Calculated properties

Pd_1 on clean GaN(10-10); transition-state theory on r2SCAN+rVV10 (remark: this method missed its lab check on barriers); hopping rate per path in the second easiest direction at 25 °C 4.1 s⁻¹; hopping rate per path in the second easiest direction at 100 °C 930 s⁻¹; hopping rate per path in the second easiest direction at 250 °C 440000 s⁻¹; hopping rate per path in the second easiest direction at 400 °C 1.4e+07 s⁻¹
Co_1 on clean AlN(10-10); transition-state theory on r2SCAN+rVV10 (remark: this method missed its lab check on barriers; functionals disagree on its spin); hopping rate per path in the second easiest direction at 25 °C 2.6e-09 s⁻¹; hopping rate per path in the second easiest direction at 100 °C 4.9e-05 s⁻¹; hopping rate per path in the second easiest direction at 250 °C 3.8 s⁻¹; hopping rate per path in the second easiest direction at 400 °C 1900 s⁻¹
one Mo adatom on the Cu(110) surface biaxially compressed by 1.5%; transition-state theory on RPBE with r2SCAN+rVV10's prefactor (remark: not checked against measurements; the adatom is metastable, as it's lower once it enters or rearranges the surface; functionals disagree on its spin); hopping rate per path in the second easiest direction at 25 °C 1.4e-08 s⁻¹; hopping rate per path in the second easiest direction at 100 °C 0.00018 s⁻¹; hopping rate per path in the second easiest direction at 250 °C 8.7 s⁻¹; hopping rate per path in the second easiest direction at 400 °C 3400 s⁻¹